[r2SCAN] cubic Nd6TbTe8 in Fm-3m: density = 6.69 g/cm³, energy above competing phases = -1 meV/atom, states at Fermi level = 0.47 per eV per atom
[r2SCAN] beta′-NbRu: density = 10.19 g/cm³, energy above competing phases = 94 meV/atom, cohesive energy = 6.58 eV/atom, states at Fermi level = 1.14 per eV per atom
[r2SCAN] W3NiB3 in Cmcm: density = 14.85 g/cm³, energy above competing phases = -8 meV/atom, cohesive energy = 7.17 eV/atom, states at Fermi level = 0.28 per eV per atom
[r2SCAN+rVV10] monoclinic ordered GaTe0.25Se0.75 in Cm: density = 5.12 g/cm³, energy above competing phases = 13 meV/atom, cohesive energy = 3.44 eV/atom
[r2SCAN] hexagonal ZnO in P6_3mc: density = 5.73 g/cm³, energy above competing phases = 7 meV/atom, cohesive energy = 3.79 eV/atom [experiment: ZnO (hexagonal, P63mc): cohesive energy 724 kJ/mol, or 3.75 eV per atom (atomization energy at 0 K); ZnO (zincite, P63mc): density 5.675 g/cm³ (at STP)]
[r2SCAN] Rb2Li2SiO4 in P-1: density = 3.60 g/cm³, energy above competing phases = -18 meV/atom, cohesive energy = 4.69 eV/atom
[r2SCAN] orthorhombic Ti8Rh7Al15 in Imm2: density = 5.58 g/cm³, energy above competing phases = -48 meV/atom, cohesive energy = 5.15 eV/atom, states at Fermi level = 0.54 per eV per atom
[r2SCAN] triclinic Ni7PtGe8 in P-1: density = 8.98 g/cm³, energy above competing phases = 5 meV/atom, cohesive energy = 4.62 eV/atom, states at Fermi level = 0.30 per eV per atom
[r2SCAN] RhBe in Pm-3m: density = 8.79 g/cm³, energy above competing phases = -59 meV/atom, cohesive energy = 5.24 eV/atom, states at Fermi level = 0.62 per eV per atom [experiment: density 9.036 g/cm³ (X-ray density)]
[r2SCAN] hexagonal Tc3Co in P6_3/mmc: density = 11.14 g/cm³, energy above competing phases = -2 meV/atom, cohesive energy = 5.88 eV/atom, states at Fermi level = 0.78 per eV per atom
[r2SCAN] tetragonal YMn4In4Al4 in I4/mmm: density = 6.11 g/cm³, energy above competing phases = 133 meV/atom, cohesive energy = 3.38 eV/atom, states at Fermi level = 0.48 per eV per atom
[r2SCAN] cubic ScNi5 in F-43m: density = 7.69 g/cm³, energy above competing phases = 41 meV/atom, cohesive energy = 4.78 eV/atom, states at Fermi level = 1.06 per eV per atom
[r2SCAN+rVV10] MgBeGe2As4 in I-4: density = 4.52 g/cm³, energy above competing phases = 47 meV/atom, cohesive energy = 3.51 eV/atom
[r2SCAN] L12 NiPt3: density = 18.70 g/cm³, energy above competing phases = 15 meV/atom, cohesive energy = 5.49 eV/atom, states at Fermi level = 1.30 per eV per atom
[r2SCAN+rVV10] AgMg2InSe4 in Cm: density = 4.56 g/cm³, energy above competing phases = 36 meV/atom, cohesive energy = 3.48 eV/atom
[r2SCAN+U] orthorhombic Rb2VO3 in Cmce: density = 3.84 g/cm³, energy above competing phases = 53 meV/atom
[r2SCAN] orthorhombic Tb2Co3Ge5 in Ibam, spin polarisation off: density = 8.89 g/cm³, states at Fermi level = 0.611 per eV per atom
[r2SCAN] La4Pt3 in R-3c: density = 9.70 g/cm³, energy above competing phases = -6 meV/atom, cohesive energy = 5.81 eV/atom, states at Fermi level = 0.82 per eV per atom
[rev-vdW-DF2] orthorhombic ordered TlSe0.5S0.5 in Fmmm: density = 7.83 g/cm³, energy above competing phases = 30 meV/atom, states at Fermi level = 0.01 per eV per atom
[r2SCAN] ilmenite NaBiO3 in R-3: density = 6.49 g/cm³, energy above competing phases = -20 meV/atom, cohesive energy = 3.65 eV/atom [experiment: density 6.5 g/cm³ (given as relative density)]
[r2SCAN] orthorhombic Sr2ZnS3 in Pnma: density = 3.94 g/cm³, energy above competing phases = 36 meV/atom, cohesive energy = 4.25 eV/atom
[r2SCAN] orthorhombic LiBa3Zr5Nb3O21 in Cmc2_1: density = 5.31 g/cm³, energy above competing phases = 49 meV/atom, cohesive energy = 6.84 eV/atom
[r2SCAN] beta-NaFeO2-type LiInSe2: density = 4.40 g/cm³, energy above competing phases = -72 meV/atom, cohesive energy = 3.31 eV/atom [experiment: density 4.47 g/cm³ (orthorhombic)]
[rev-vdW-DF2] rhombohedral MgCN2 in R-3m: density = 2.44 g/cm³, energy above competing phases = -288 meV/atom
[r2SCAN] rhombohedral Zr2TaC in R-3m: density = 8.99 g/cm³, energy above competing phases = 208 meV/atom, cohesive energy = 7.09 eV/atom, states at Fermi level = 0.82 per eV per atom
[r2SCAN] Ag10Si4O13 in P-1: density = 6.32 g/cm³, energy above competing phases = 23 meV/atom, cohesive energy = 4.53 eV/atom
[r2SCAN] Ho2Te3 in Fddd: density = 6.83 g/cm³, energy above competing phases = -119 meV/atom
[r2SCAN+rVV10] monoclinic Ge2SbTe4 in C2/m: density = 6.12 g/cm³, energy above competing phases = 87 meV/atom, cohesive energy = 3.00 eV/atom, states at Fermi level = 0.36 per eV per atom [experiment: Ge2SbTe4 (NaCl type, metastable, Fm-3m): density 6.23 g/cm³ (film, X-ray reflectometry)]
[r2SCAN] tetragonal Ba2BiH in P4/nmm: density = 6.03 g/cm³, energy above competing phases = -40 meV/atom, cohesive energy = 3.20 eV/atom
[r2SCAN] hexagonal Mn4Co3Ni3Si2 in P-6m2: density = 7.21 g/cm³, energy above competing phases = 78 meV/atom, cohesive energy = 4.55 eV/atom, states at Fermi level = 0.61 per eV per atom
[vdW-DF-cx] trigonal La4As2Br3 in P-3m1: density = 5.74 g/cm³, energy above competing phases = 4 meV/atom, states at Fermi level = 0.49 per eV per atom
[r2SCAN] anti-bixbyite Mg3N2: density = 2.74 g/cm³, energy above competing phases = -366 meV/atom, cohesive energy = 3.86 eV/atom [experiment: density 2.71 g/cm³ (body-centred cubic), cohesive energy 439.58 kcal/mol (0 K)]